First-principles data

compound, space group, system, method, result
H4PdRh, P4/mmm, -, "phonons alone in PBEsol, at 300 K", electron mean free path λ (300 K) 5.9 nm
I3Mg3Sb, Pm-3m, -, DFT-HSE06, calculated band gap E_g 0.64 eV
BaSi4Y, P6/mmm, "wavelength: 633, thickness: 10", DFT-PBE, smallest principal plasma frequency ħω_p 2.82 eV; reflectance at 633 nm 67 %; plasmonic quality factor −ε_1/ε_2 at 633 nm 0.63; color coordinate L* 83; a* (CIE 1976 L*a*b*) 1; CIELAB b* 5
Al2MgPt2, P-3m1, -, DFT-r2SCAN, volume per atom 16.7 Å³/atom